Calculated properties

orthorhombic MoPO4 (#63) by r2SCAN+U => modulus of rigidity (G) 59 GPa, elastic modulus (E) 151 GPa
ZrSnO4 (P2/c) by r2SCAN => modulus of rigidity (G) 79 GPa, elastic modulus (E) 208 GPa
rhombohedral stannic selenide (#166) by r2SCAN+rVV10 => modulus of rigidity (G) 19 GPa, elastic modulus (E) 48 GPa
K2ZrO3 (Cmc21) by r2SCAN => modulus of rigidity (G) 24 GPa, elastic modulus (E) 62 GPa
monoclinic SiAsPS6 (#9) by r2SCAN+rVV10 => modulus of rigidity (G) 14 GPa, elastic modulus (E) 36 GPa
hexagonal Sc5Ge3 (#193) by r2SCAN => modulus of rigidity (G) 73 GPa, elastic modulus (E) 172 GPa
HfB (R-3m) by r2SCAN => modulus of rigidity (G) 117 GPa, elastic modulus (E) 289 GPa
orthorhombic YCuO3 (#62) by r2SCAN+U+rVV10 => modulus of rigidity (G) 69 GPa, elastic modulus (E) 180 GPa
tetragonal MgBe4TeSe4 (#82) by r2SCAN+rVV10 => modulus of rigidity (G) 41 GPa, elastic modulus (E) 102 GPa
In6Ga4Te25 (P4/m) by r2SCAN+rVV10 => modulus of rigidity (G) 18 GPa, elastic modulus (E) 43 GPa
tetragonal SiOS (#76) by r2SCAN => modulus of rigidity (G) 16 GPa, elastic modulus (E) 41 GPa
hexagonal TiMoC2 (#194) by r2SCAN => modulus of rigidity (G) 222 GPa, elastic modulus (E) 538 GPa
BaFe3NiP12 (R-3) by r2SCAN => modulus of rigidity (G) 136 GPa, elastic modulus (E) 313 GPa
orthorhombic Fe2Cr3O12 (#60) by r2SCAN+U => modulus of rigidity (G) 41 GPa, elastic modulus (E) 100 GPa
triclinic In2GaAlSiTe4 (#1) by r2SCAN+rVV10 => modulus of rigidity (G) 21 GPa, elastic modulus (E) 54 GPa
rhombohedral Al7O3N5 (#160) by r2SCAN => modulus of rigidity (G) 122 GPa, elastic modulus (E) 308 GPa
tetragonal Co3RuGa4 (#139) by PBEsol => modulus of rigidity (G) 97 GPa, elastic modulus (E) 251 GPa
monoclinic dicalcium diborate (#14) by r2SCAN => modulus of rigidity (G) 36 GPa, elastic modulus (E) 96 GPa
triclinic Sr3MoO6 (#1) by r2SCAN => modulus of rigidity (G) 44 GPa, elastic modulus (E) 115 GPa
tetragonal NiPd4In5 (#123) by r2SCAN => modulus of rigidity (G) 35 GPa, elastic modulus (E) 97 GPa
monoclinic GaV3O9 (#15) by r2SCAN => modulus of rigidity (G) 30 GPa, elastic modulus (E) 74 GPa
rhombohedral BaCdPbP2 (#166) by r2SCAN => modulus of rigidity (G) 26 GPa, elastic modulus (E) 64 GPa
tetragonal Cu2Ag6Zn3Si2 (#123) by r2SCAN => modulus of rigidity (G) 31 GPa, elastic modulus (E) 86 GPa
cubic aluminium antimonide by r2SCAN => modulus of rigidity (G) 33 GPa, elastic modulus (E) 82 GPa [experiment: shear modulus 31.1 GPa (zincblende, isotropic polycrystal average), Young's modulus 79.4 GPa (zincblende, isotropic polycrystal average)]